Simulation summary

R3m InGaZnO₄ with 25% of the In atoms replaced by Pb (3.1×10²¹ cm⁻³), crystal with Ga and Zn in separate layers, periodic array of neutral dopants, at the undoped r2SCAN lattice, no spin-orbit coupling / TASK on r2SCAN geometries (remark: not checked against measurements; its carriers are neither clearly free nor bound; the conduction band edge is ill-defined) / shift on doping of the lowest level into which the conduction band edge splits (majority spin): -1.639 eV / spectral weight of the lowest level into which the conduction band edge splits (majority spin): 49 % / shift on doping of the second-lowest level into which the conduction band edge splits (majority spin): 0.926 eV / spectral weight of the second-lowest level into which the conduction band edge splits (majority spin): 48 %
2H-MoS2 (P63/mmc) with Te on 6.25% of the S sites (2.3×10²¹ cm⁻³), bulk layered crystal, periodic array of neutral dopants, at the undoped r2SCAN+rVV10 lattice, no spin-orbit coupling / r2SCAN on r2SCAN+rVV10 geometries (remark: not checked against measurements) / shift on doping of the lowest level into which the conduction band edge splits: -0.105 eV / spectral weight of the lowest level into which the conduction band edge splits: 51 % / shift on doping of the second-lowest level into which the conduction band edge splits: -0.019 eV / spectral weight of the second-lowest level into which the conduction band edge splits: 30 % / shift on doping of the third-lowest level into which the conduction band edge splits: 0.036 eV / spectral weight of the third-lowest level into which the conduction band edge splits: 13 %
hexagonal AlN (P63mc) in which Sn substitutes for 1.39% of the Al (dopant concentration 6.7×10²⁰ cm⁻³), periodic array of neutral dopants, at the undoped r2SCAN lattice, no spin-orbit coupling / LAK on r2SCAN geometries (remark: not checked against measurements; the conduction band edge is ill-defined) / shift on doping of the lowest level into which the conduction band edge splits (minority spin): -0.576 eV / spectral weight of the lowest level into which the conduction band edge splits (minority spin): 41 % / shift on doping of the second-lowest level into which the conduction band edge splits (minority spin): 0.214 eV / spectral weight of the second-lowest level into which the conduction band edge splits (minority spin): 55 %
hexagonal SiC (4H, P6₃mc) with 3.0×10²¹ Te atoms/cm³ occupying 6.25% of the Si positions, periodic array of neutral dopants, site beside 4 C (quasi-cubic), at the undoped r2SCAN lattice, site symmetry m, no spin-orbit coupling / HSE06 on r2SCAN geometries (remark: not checked against measurements; its carriers are neither clearly free nor bound; the conduction band edge is ill-defined) / shift on doping of the lowest level into which the conduction band edge splits: -1.946 eV / spectral weight of the lowest level into which the conduction band edge splits: 14 % / shift on doping of the second-lowest level into which the conduction band edge splits: -0.206 eV / spectral weight of the second-lowest level into which the conduction band edge splits: 32 % / shift on doping of the third-lowest level into which the conduction band edge splits: -0.079 eV / spectral weight of the third-lowest level into which the conduction band edge splits: 17 %
Se-doped InSb (F-43m, 2.3×10²⁰ cm⁻³, 1.56% of Sb sites substituted), periodic array of neutral dopants, at the undoped r2SCAN+rVV10 lattice, no spin-orbit coupling / LAK on r2SCAN geometries (remark: not checked against measurements) / shift on doping of the lowest level into which the conduction band edge splits: -0.107 eV / spectral weight of the lowest level into which the conduction band edge splits: 90 % / shift on doping of the second-lowest level into which the conduction band edge splits: 0.429 eV / spectral weight of the second-lowest level into which the conduction band edge splits: 8 %
2H-WSe₂ (P63/mmc) substitutionally doped with tin to 6.7×10²⁰ cm⁻³ (4.17% of the tungsten sites), bulk layered crystal, periodic array of neutral dopants, at the undoped r2SCAN+rVV10 lattice, site symmetry -6m2, no spin-orbit coupling / r2SCAN on r2SCAN+rVV10 geometries (remark: not checked against measurements; another form is close in energy, and other methods may prefer it) / shift on doping of the lowest level into which the conduction band edge splits (minority spin): -0.112 eV / spectral weight of the lowest level into which the conduction band edge splits (minority spin): 28 % / shift on doping of the second-lowest level into which the conduction band edge splits (minority spin): 0.025 eV / spectral weight of the second-lowest level into which the conduction band edge splits (minority spin): 34 % / shift on doping of the third-lowest level into which the conduction band edge splits (minority spin): 0.273 eV / spectral weight of the third-lowest level into which the conduction band edge splits (minority spin): 16 %
cubic SiC (3C, F-43m) with 6.25% of the carbon atoms replaced by zinc (3.0×10²¹ cm⁻³), periodic array of neutral dopants, at the undoped r2SCAN lattice, no spin-orbit coupling / LAK on r2SCAN geometries (remark: not checked against measurements; the conduction band edge is ill-defined) / shift on doping of the lowest level into which the conduction band edge splits (minority spin): -0.256 eV / spectral weight of the lowest level into which the conduction band edge splits (minority spin): 28 % / shift on doping of the second-lowest level into which the conduction band edge splits (minority spin): 0.338 eV / spectral weight of the second-lowest level into which the conduction band edge splits (minority spin): 63 %
γ-InSe (R3m) doped with N on 6.25% of the Se sites (1.1×10²¹ cm⁻³), bulk layered crystal, periodic array of neutral dopants, site beside 3 In (in its layer's upper half, along z), at the undoped r2SCAN+rVV10 lattice, site symmetry 3m, no spin-orbit coupling / LAK on r2SCAN+rVV10 geometries (remark: not checked against measurements; another form is close in energy, and other methods may prefer it; its carriers are neither clearly free nor bound) / shift on doping of the lowest level into which the conduction band edge splits (majority spin): -0.288 eV / spectral weight of the lowest level into which the conduction band edge splits (majority spin): 78 % / shift on doping of the second-lowest level into which the conduction band edge splits (majority spin): 0.493 eV / spectral weight of the second-lowest level into which the conduction band edge splits (majority spin): 13 %
diamond (Fd-3m) with Te on 0.781% of the C sites (1.4×10²¹ cm⁻³), periodic array of neutral dopants, at the undoped r2SCAN lattice, site symmetry 3m, no spin-orbit coupling / HSE06 on r2SCAN geometries (remark: not checked against measurements; another form is close in energy, and other methods may prefer it) / shift on doping of the lowest level into which the conduction band edge splits: -1.126 eV / spectral weight of the lowest level into which the conduction band edge splits: 15 % / shift on doping of the second-lowest level into which the conduction band edge splits: -0.092 eV / spectral weight of the second-lowest level into which the conduction band edge splits: 50 % / shift on doping of the third-lowest level into which the conduction band edge splits: 0.031 eV / spectral weight of the third-lowest level into which the conduction band edge splits: 28 %
tellurium-doped diamond (Fd-3m, 1.56% of C sites substituted, 2.8×10²¹ cm⁻³), periodic array of neutral dopants, at the undoped r2SCAN lattice, site symmetry 3m, no spin-orbit coupling / HSE06 on r2SCAN geometries (remark: not checked against measurements; another form is close in energy, and other methods may prefer it; the conduction band edge is ill-defined) / shift on doping of the lowest level into which the conduction band edge splits: -1.271 eV / spectral weight of the lowest level into which the conduction band edge splits: 23 % / shift on doping of the second-lowest level into which the conduction band edge splits: -0.181 eV / spectral weight of the second-lowest level into which the conduction band edge splits: 46 % / shift on doping of the third-lowest level into which the conduction band edge splits: 0.045 eV / spectral weight of the third-lowest level into which the conduction band edge splits: 22 %
γ-InSe (R3m) doped with Si on 6.25% of the In sites (1.1×10²¹ cm⁻³), bulk layered crystal, periodic array of neutral dopants, site beside 3 Se and 1 In (in its layer's upper half, along z), at the undoped r2SCAN+rVV10 lattice, site symmetry 3m, no spin-orbit coupling / LAK on r2SCAN+rVV10 geometries (remark: not checked against measurements; another form is close in energy, and other methods may prefer it; its carriers are neither clearly free nor bound; the conduction band edge is ill-defined) / shift on doping of the lowest level into which the conduction band edge splits: -0.398 eV / spectral weight of the lowest level into which the conduction band edge splits: 59 % / shift on doping of the second-lowest level into which the conduction band edge splits: 0.301 eV / spectral weight of the second-lowest level into which the conduction band edge splits: 35 %
β-Ga₂O₃:Bi (C2/m) with [Bi] = 3.2×10²¹ cm⁻³ (8.33% of the Ga sites), periodic array of neutral dopants, site beside 6 O, at the undoped r2SCAN lattice, no spin-orbit coupling / r²SCAN (remark: not checked against measurements; the conduction band edge is ill-defined) / shift on doping of the lowest level into which the conduction band edge splits: -2.143 eV / spectral weight of the lowest level into which the conduction band edge splits: 37 % / shift on doping of the second-lowest level into which the conduction band edge splits: 0.747 eV / spectral weight of the second-lowest level into which the conduction band edge splits: 57 %
AlP (F-43m) with O on 1.56% of the P sites (3.8×10²⁰ cm⁻³), periodic array of neutral dopants, at the undoped r2SCAN lattice, site symmetry 3m, no spin-orbit coupling / LAK on r2SCAN geometries (remark: not checked against measurements) / shift on doping of the lowest level into which the conduction band edge splits (minority spin): -0.202 eV / spectral weight of the lowest level into which the conduction band edge splits (minority spin): 18 % / shift on doping of the second-lowest level into which the conduction band edge splits (minority spin): 0.023 eV / spectral weight of the second-lowest level into which the conduction band edge splits (minority spin): 66 % / shift on doping of the third-lowest level into which the conduction band edge splits (minority spin): 0.272 eV / spectral weight of the third-lowest level into which the conduction band edge splits (minority spin): 15 %